Simulation summary

crystal & system & method & remark & adsorption energy before reaction (negative if bound) [eV] & reaction energy (from the separated reactants to the product, at the best site found) [eV] \\
\hline
Si0.5Ge0.5(100), with OH on each dimer's Si and H on its Ge, on alternate sides of the row & etch step (*Ge)(*GeH)(*Si)Si(OH) + HBr(g) → (*GeH)(*Si)SiBr(OH) + *GeH (HBr breaking the Si-Ge back bond), at the Si that starts bonded to O at 1.66, Si at 2.36, Ge at 2.39 and Ge at 2.47 Å, whose 2.39 Å bond breaks, 1.22 nm² cell & rev-vdW-DF2//r2SCAN+rVV10 & not checked against measurements; one random arrangement of the alloy & -0.48 & -0.38 \\